DFT results

Crystal; Space group; Case; Functional; Remark; Result
Si dangling bond (backed by two N and one O) with added S near the interface of SiO2 on Si3N4; -; 0.7 Å from interface 2 on the amorphous Si₃N₄ side; DFT-HSE06; "one site in one model; its depth differs with its charge; the site was built around H, so may be tight; a lower structure may be missing; the passivant also bonds to other atoms; a nearby site is lower; a lower state of another sort isn't counted; not checked against measurements"; binding energy of S relative to a free S atom (positive if bound), charge state +1 before and after binding 1.05 eV
sapphire (aluminum oxide); -; nitrogen-magnesium pair (N_O–Mg_Al), charge +1, spin 1/2, about C1 symmetry, nucleus: Mg with 5 O at 1.85 to 2.22 Å and 1 N at 2.15 Å, part of the defect, 2.15 Å from the atom with the most spin; DD-PBE0 on HSE06 geometries; -; "e²qQ/h for ²⁵Mg -10.3 MHz; Voronoi atomic spin population ρ 0.010 electrons"
monoclinic hafnia; P2₁/c; niobium-nitrogen pair (Nb_Hf–N_O), charge +1, spin 1/2, on the O site with 3 Hf at a mean 2.08 Å, about C1 symmetry, nucleus: Nb with 6 O at 1.92 to 2.20 Å and 1 N at 2.01 Å, part of the defect, 2.01 Å from the atom with the most spin; PBEsol on HSE06 geometries; "transition-metal guests' couplings missed their lab check; this charge is never the stable one"; "A_iso(⁹³Nb) -40.3 MHz; anisotropic hyperfine constant b of ⁹³Nb (A∥ = a + 2b) -2.29 MHz"
aqueous reaction between SiF₂(NH₂)(N(SiH₃)₂) and H₂O₂ yielding SiF₂(NH₂)(OOH) plus SiH₃(NHSiH₃); -; undissociated species, c = 1 mol/L, pure H2O as implicit solvent only; LC-ωPBE-D3(BJ)/SMD//B3LYP-D4; checked against only a few measurements; Gibbs free energy change for the reaction at 25 °C -2.5 kJ mol⁻¹
zirconium disilicide; Cmcm; scandium incorporated on the zirconium sublattice; PBEsol on r2SCAN geometries; not checked against measurements; heat of solution of scandium (references: bulk Sc and bulk Zr) 0.16 eV
H₃PO₄-induced rupture of the Zn–O bond of Zn(OH)(H₂O)₂–OGa(OH)₂(H₂O) in aqueous medium (cluster representing an oxide of In, Ga, Zn or Sn, like IGZO or ITO); -; 3 extra explicit H2O, [etchant] = 1 M, incoming ligand coordinates to the metal first; PBE0-D3(BJ)/SMD//B3LYP-D4; "this method missed its lab check; includes the metal's uptake of water; the metal may hold too few waters; forms with a further bridge, which can be much lower, were left out"; "G_rel of the reactant complex (RC) at 25 °C, with the infinitely separated reactants set to zero -52.2 kJ mol⁻¹; ΔG of TS1 for Zn-O bond formation at 25 °C with respect to the separate reactants -42.8 kJ mol⁻¹; ΔG(separated reactants → intermediate) at 25 °C, with the bond still intact and a new ligand other than water on the metal -69.6 kJ mol⁻¹"
amorphous Ga-Zn-O with Ga:Zn = 1:2; -; "O atom (bonded to 1 Ga and 2 Zn; 3.33 Å from the defect) at an O vacancy with one H 2.4 Å away (charge -1; as H on metal; the missing O was bonded to 1 Ga and 3 Zn; the metals nearest to the vacant site are Zn at 1.6 Å, Ga at 1.8 Å, Zn at 2.0 Å, Zn at 2.5 Å and Zn at 3.5 Å)"; HSE06 on r2SCAN geometries; "such values missed their lab check; a learned potential made the glass; metals trap two of the electrons, and in HSE06 such forms are almost never as stable as charge +1"; C_Q(¹⁷O) 4.25 MHz
amorphous multicomponent oxide with In, Ga and Zn cations in a mole ratio of 2:1:3; -; O atom (bonded to 3 In and 1 Zn at 1.98 to 2.36 Å), defect-free quenched configuration #4; DFT-r2SCAN; "such values missed their lab check; a learned potential made the glass"; "C_Q(¹⁷O) -1.84 MHz; η (EFG) 0.75"